Computed values

| Crystal | Symmetry | Theory | Result |
|---|---|---|---|
| SrInI | P-3m1 | r²SCAN+rVV10 | density ρ 4.69 g/cm^3; decomposition energy (negative if stable) 93 meV/atom; cohesion energy 3.21 eV/atom; DOS at E_F 0.19 per eV per atom |
| NaIF4 | I4/mcm | r2SCAN | density ρ 3.99 g/cm^3; decomposition energy (negative if stable) 36 meV/atom; cohesion energy 2.93 eV/atom |
| TlSbO₃ | P3̄1c, #163 | r2SCAN | density ρ 6.79 g/cm^3; decomposition energy (negative if stable) -101 meV/atom; cohesion energy 4.03 eV/atom |
| CeNiAl | P-62m | r2SCAN | density ρ 6.84 g/cm^3; decomposition energy (negative if stable) -33 meV/atom; cohesion energy 4.62 eV/atom; DOS at E_F 0.64 per eV per atom |
| YThS2 | R-3m | PBEsol | density ρ 7.46 g/cm^3; DOS at E_F 0.54 per eV per atom |
| CuNaO₂ | C2/m, #12 | r2SCAN | density ρ 4.29 g/cm^3; decomposition energy (negative if stable) -91 meV/atom |
| Ga₂₆Na₈N₂₅ | P3m1, #156 | r2SCAN | density ρ 4.77 g/cm^3; decomposition energy (negative if stable) 45 meV/atom; cohesion energy 3.94 eV/atom |
| Nb₄CrTe₄ | I4/m, #87 | r2SCAN | density ρ 7.42 g/cm^3; decomposition energy (negative if stable) 67 meV/atom; cohesion energy 4.64 eV/atom |
| CuNi₃P₈ | P1̄, #2 | r2SCAN | density ρ 4.50 g/cm^3; cohesion energy 4.06 eV/atom; DOS at E_F 0.251 per eV per atom |
| ReAlBi₂O₈ | Pm, #6 | r2SCAN | density ρ 6.44 g/cm^3; decomposition energy (negative if stable) 52 meV/atom; cohesion energy 5.08 eV/atom |
| ScAuO₂ | R3̄m, #166 | r²SCAN+rVV10 | density ρ 8.33 g/cm^3; decomposition energy (negative if stable) 26 meV/atom; cohesion energy 5.89 eV/atom |
| Ti₂HfSe₂S₄ | Cm, #8 | r²SCAN+D4 | density ρ 4.77 g/cm^3; decomposition energy (negative if stable) 19 meV/atom |
| SnAuCaLi | F4̄3m, #216 | r2SCAN | density ρ 7.38 g/cm^3; decomposition energy (negative if stable) 25 meV/atom; cohesion energy 3.25 eV/atom; DOS at E_F 0.10 per eV per atom |
| Er2Pd6Be | Fm-3m | r2SCAN | density ρ 11.30 g/cm^3; decomposition energy (negative if stable) -67 meV/atom; DOS at E_F 0.27 per eV per atom |
| PtLi₂Si₂ | R3̄m, #166 | r2SCAN | density ρ 6.87 g/cm^3; decomposition energy (negative if stable) 60 meV/atom; cohesion energy 4.17 eV/atom; DOS at E_F 0.24 per eV per atom |
| Ga₃CuP₂S₂ | P4̄m2, #115 | r²SCAN+rVV10 | density ρ 4.30 g/cm^3; decomposition energy (negative if stable) 15 meV/atom; cohesion energy 3.91 eV/atom |